Crystal & Case & Theory & Remark & Result \\
\hline
Ta(NH2)Cp(CO)3 adsorbed on N-terminated ε-TaN(10-11) & - & r2SCAN+rVV10//rev-vdW-DF2 & the same calculation in rev-vdW-DF2 missed its lab check & energy of formation from Ta(s), CH4(g), H2O(g), NH3(g) and H2(g) 6.65 eV \\
COOH on Cp-precovered Ru(0001) (1.9 Cp/nm²) & 1.59 nm² cell & r2SCAN+rVV10//rev-vdW-DF2 & the same calculation in rev-vdW-DF2 missed its lab check on clean surfaces & E_f [H2O(g)/CH4(g)/H2(g) reference] 1.00 eV \\
an N vacancy near the interface of SiO2 on GaN(1-100) & 4.4 Å into the GaN from interface 2, at a site bonded to 4 Ga, Fermi level at the VBM of GaN, against N2 molecules & DFT-r2SCAN & one site in one model; not checked against measurements & defect formation energy in charge state +3 2.21 eV; defect formation energy in charge state +2 2.02 eV; defect formation energy in charge state +1 1.84 eV; defect formation energy in charge state 0 4.16 eV; defect formation energy in charge state -1 6.72 eV \\
interstitial O in amorphous In-Zn oxide (In:Zn = 1:2) & at a site where it rests at charge 0 as a peroxide ion, with O bonded to Zn at 1.99 Å, In at 2.13 Å, Zn at 2.45 Å, and O bonded to Zn at 2.08 Å, In at 2.30 Å, In at 2.31 Å, Fermi level at the conduction band minimum, against ½O2 & DD-PBE0 & a learned potential made the glass; not checked against measurements, and a related check on crystals missed; one site in one model & formation energy in charge state 0 0.82 eV \\
one added water molecule (whole or as two hydroxyls) in amorphous In-Zn oxide (In:Zn = 1:1) & at a site beside a void where it rests at charge 0 as two hydroxyls, with O bonded to Zn at 1.99 Å, Zn at 2.12 Å, Zn at 2.47 Å, and O bonded to Zn at 2.02 Å, In at 2.22 Å, Zn at 2.36 Å, Fermi level at the conduction band minimum, against water vapour & DFT-r2SCAN & a learned potential made the glass; not checked against measurements, and a related check on crystals missed; without dispersion; one site in one model & formation energy in charge state 0 -0.83 eV \\
cyclo-C(CH2CH3)CH2CH2CHCH_ads at the Ir(111) surface & - & rev-vdW-DF2 & this method missed its lab check & formation energy relative to CH4(g) and H2(g) 4.57 eV \\
H_i near the a-Al2O3/a-In3GaZn2O8 interface & 2.3 Å into the amorphous Al2O3 from interface 1, bonded to 1 O at charge +1, bonded to 1 Ga + 1 In at charge -1, Fermi level at the VBM of amorphous In3GaZn2O8, against H2 molecules & HISS & one site in one model; its depth differs with its charge; not checked against measurements & defect formation energy in charge state -1 4.23 eV \\
cyclo[CH2CH2CHCHCH]* on N/Ti-terminated TiN(100) & - & optB88-vdW//rev-vdW-DF2 & the same calculation in rev-vdW-DF2 missed its lab check & formation energy relative to CH4(g) and H2(g) 4.49 eV \\
interstitial Cl in amorphous In-Ga-Zn oxide (In:Ga:Zn = 1:3:2) & at a site where it rests at charge -1 as a chloride ion, with Cl bonded to Ga at 2.52 Å, Ga at 2.59 Å, Zn at 2.67 Å, Fermi level at the conduction band minimum, against ½Cl2 & DFT-r2SCAN & a learned potential made the glass; not checked against measurements; one site in one model & formation energy in charge state -1 -0.90 eV \\
ring-C6 adsorbed on Si-terminated tetragonal MoSi2(112) & ring-C6: a ring of bare carbon atoms & RPBE//rev-vdW-DF2 & the same calculation in rev-vdW-DF2 missed its lab check; a pose that displaces a surface atom is lower & formation energy relative to CH4(g) and H2(g) 13.84 eV \\
nitrogen incorporated in place of oxygen in an amorphous oxide of In, Ga and Zn in the atomic ratio 2:1:1 & at an O site originally bonded to Zn at 1.98 Å, In at 2.07 Å, In at 2.15 Å, In at 2.28 Å, Fermi level at the conduction band minimum, against ½N2 and ½O2 & HSE06 (relaxed in HSE06) & a learned potential made the glass; not checked against measurements, and a related check on crystals missed; one site in one model & formation energy in charge state +1 5.24 eV; formation energy in charge state 0 5.08 eV; formation energy in charge state -1 4.00 eV \\
CCCH(O)O adsorbed on Mo(321) & - & RPBE//rev-vdW-DF2 & the same calculation in rev-vdW-DF2 missed its lab check & E_f [CH4(g)/H2O(g)/H2(g) reference] 3.57 eV \\
Ti(N(CH3)2) adsorbed on Si-terminated TiSi(210) (axes b < c < a) & - & optB88-vdW//rev-vdW-DF2 & the same calculation in rev-vdW-DF2 missed its lab check & formation energy (reference phases: Ti(s), CH4(g), NH3(g), H2(g)) 1.18 eV \\
O_i defect in amorphous In-Ga-Zn oxide, cation ratio In:Ga:Zn = 3:2:1 & at a site where it rests at charge 0 as a peroxide ion, with O bonded to In at 2.11 Å, In at 2.34 Å, In at 2.56 Å, and O bonded to In at 2.17 Å, In at 2.26 Å, In at 2.31 Å, Fermi level at the conduction band minimum, against ½O2 & DFT-HSE06 & a learned potential made the glass; not checked against measurements, and a related check on crystals missed; a single hole may be bound too weakly; one site in one model; includes a lasting rearrangement of the glass & formation energy in charge state -1 0.49 eV \\
adsorbed Al(C2H5)F on the Al-terminated γ-TiAl(110) surface & - & rev-vdW-DF2 & this method missed its lab check & formation energy (reference phases: Al(s), CH4(g), HF(g), H2(g)) -1.34 eV \\
CH2CN adsorbed on Si-terminated TaSi2(10-12) & - & r2SCAN+rVV10//rev-vdW-DF2 & the same calculation in rev-vdW-DF2 missed its lab check & E_f [CH4(g)/NH3(g)/H2(g) reference] 2.81 eV \\
interstitial F in non-crystalline In-Zn oxide of metal ratio In:Zn = 1:5 & at a site where it rests at charge -1 as a fluoride ion, with F bonded to Zn at 1.94 Å, In at 2.31 Å, Fermi level at the conduction band minimum, against ½F2 & HSE06 (relaxed in HSE06) & a learned potential made the glass; not checked against measurements; one site in one model & formation energy in charge state -1 -3.35 eV \\
interstitial F in amorphous In-Ga-Zn oxide (In:Ga:Zn = 1:1:4) & at a site where it rests at charge -1 as a fluoride ion, with F bonded to Zn at 2.07 Å, In at 2.16 Å, Zn at 2.48 Å, Fermi level at the conduction band minimum, against ½F2 & DFT-HSE06 & a learned potential made the glass; not checked against measurements; one site in one model & formation energy in charge state -1 -3.41 eV \\
Cu(111) with adsorbed ZnCl & - & rev-vdW-DF2 & this method missed its lab check & formation energy with Zn(s), HCl(g) and H2(g) as reference states -1.25 eV \\
oxygen interstitial in a-InGaZnO4 & at a site where it rests at charge 0 as a peroxide ion, with O bonded to Ga at 1.88 Å, Zn at 2.07 Å, and O bonded to Zn at 2.00 Å, Zn at 2.22 Å, Fermi level at the conduction band minimum, against ½O2 & HISS & a learned potential made the glass; not checked against measurements, and a related check on crystals missed; a single hole may be bound too weakly; one site in one model & formation energy in charge state -1 0.15 eV \\
Pt(111) with adsorbed CHNH & - & rev-vdW-DF2 & this method missed its lab check & E_f [CH4(g)/NH3(g)/H2(g) reference] 1.11 eV \\
CH2NCH adsorbed on the (111) facet of CoSi2 with Si as the terminating layer & - & RPBE//rev-vdW-DF2 & the same calculation in rev-vdW-DF2 missed its lab check & E_f [CH4(g)/NH3(g)/H2(g) reference] 3.96 eV \\
SiH2N(C(CH3)(NCH(CH3)2))(CH(CH3)2) adsorbed on Co/Si-terminated CoSi(100) & - & r2SCAN+rVV10//rev-vdW-DF2 & the same calculation in rev-vdW-DF2 missed its lab check; the slab's lower magnetic state isn't used & formation energy referenced to gas-phase CH4, NH3, SiH4 and H2 4.69 eV \\
an O vacancy near the interface of amorphous HfO2 on amorphous InGa3Zn2O8 & 1.7 Å into the amorphous InGa3Zn2O8 from interface 2, at a site bonded to 2 Ga + 1 In + 1 Zn, Fermi level at the VBM of amorphous InGa3Zn2O8, against O2 molecules & HISS & one site in one model; not converged with the cell's size; not checked against measurements & defect formation energy in charge state +1 1.08 eV \\
SiClF adsorbed on Si-terminated MnP-type RhSi(011) (axes b < a < c) & - & r2SCAN+rVV10//rev-vdW-DF2 & the same calculation in rev-vdW-DF2 missed its lab check & formation energy referenced to gas-phase HF, SiH4, HCl and H2 -3.40 eV \\
TiHCl3 adsorbed on the (110) facet of Al3Ti with Al as the terminating layer & - & rev-vdW-DF2 & this method missed its lab check & formation energy with Ti(s), HCl(g) and H2(g) as reference states -5.86 eV \\
cyclo-[CH(SiI2)CHCHCHCH] on Si-terminated Mo3Si(110) & - & rev-vdW-DF2 & this method missed its lab check & formation energy referenced to gas-phase HI, SiH4, CH4 and H2 1.86 eV \\
SiH2I adsorbed on Si-terminated ZrSi2(021) (axes c < a < b) & - & r2SCAN+rVV10//rev-vdW-DF2 & the same calculation in rev-vdW-DF2 missed its lab check & E_f [SiH4(g)/HI(g)/H2(g) reference] -2.05 eV \\
fluorine incorporated in place of oxygen in an amorphous oxide of In, Ga and Zn in the atomic ratio 5:1:6 & at an O site originally bonded to Ga at 1.84 Å, In at 2.06 Å, In at 2.16 Å, Fermi level at the conduction band minimum, against ½F2 and ½O2 & DFT-r2SCAN & a learned potential made the glass; not checked against measurements; one site in one model; includes a lasting rearrangement of the glass & formation energy in charge state +1 -1.20 eV \\
atomic O adsorbed on Rh(211) precovered with 1.7 (Cp) per nm² & 1.78 nm² cell & optB88-vdW//rev-vdW-DF2 & the same calculation in rev-vdW-DF2 missed its lab check on clean surfaces; the search may have missed a lower arrangement of the layer & formation energy relative to H2O(g) and H2(g) -0.05 eV \\
interstitial C defect in the near-interface region of a SiO2/4H-SiC(1-100) stack & 1.1 Å into the amorphous SiO2 from interface 1, bonded to 1 C + 1 O at charge +2, bonded to 1 O + 2 Si at charge -2, Fermi level at the VBM of 4H-SiC, against graphite & HISS & one site in one model; not checked against measurements & defect formation energy in charge state +1 2.20 eV; defect formation energy in charge state 0 4.09 eV \\
an O vacancy near the interface of amorphous La2O3 on amorphous HfO2 & 3.5 Å into the amorphous La2O3 from interface 2, at a site bonded to 4 La, Fermi level at the VBM of amorphous La2O3, against O2 molecules & DFT-r2SCAN & one site in one model; not checked against measurements & defect formation energy in charge state +1 3.30 eV \\